amorphous SiO2 with 4.1 OH per nm², tricarbonyl(trimethylenemethane)ruthenium adsorbed on a full inhibitor layer of HCOOH (bound by HCOOH + OH* → CHO2* + H2O; 4.1 per nm²), less one molecule per cell,, 1.45 nm² cell | r2SCAN+rVV10 (remark: one patch of a glass that a learned potential made; the slab has a lower form) | minimum H(molecule)–O(inhibitor) distance: 2.60 Å | Ru height of the precursor above the pristine layer's top heavy atom: 1.2 Å | net molecular charge in the adsorbed state (Bader partitioning): 0.00 e
amorphous Si3N4 film surface with NH2 and NH site densities of 4.3 and 4.3 nm⁻², respectively, dimethylbis(methylcyclopentadienyl)hafnium adsorbed on a full inhibitor layer of acetylacetone (enol) (bound by Hacac + NH2* → C5H7O2* + NH3; 3.4 per nm²), less one molecule per cell,, 1.16 nm² supercell | r2SCAN+rVV10 (remark: one patch of a glass that a learned potential made; the slab has a lower form) | minimum H(molecule)–O(inhibitor) distance: 2.41 Å | Hf height of the precursor above the pristine layer's top heavy atom: 1.8 Å | net molecular charge in the adsorbed state (Bader partitioning): 0.02 e